DFT results

Calculations on hexagonal CoRh in P6<sub>3</sub>/mmc with r2SCAN yield a density of 10.64 g/cm³, a cohesive energy of 5.05 eV/atom and a states at Fermi level of 0.783 per eV per atom. Calculations on orthorhombic V<sub>2</sub>SiO<sub>4</sub>(001) surface in Imma with r²SCAN+U (remark: may be polar) yield a surface energy of 1.51 J/m2.